First-principles data

Within DFT (LDA), the (010) surface of VMo2 in Cmcm (6.5 Å film) is found to have a workfunction of 4.92 eV.